Computed values

CoPt [P-3m1], (10-10) surface, 4.6 Å film / DFT (PBEsol) (remark: doubtful: the cells may differ in a second way, such as a distortion that only some of them made, so their differences needn't come from the stated change) / density of states within about 0.2 eV of the Fermi level 1.177 states/eV per atom / spin polarisation near the Fermi level -40.79 % / largest spin moment on one atom 1.888 μB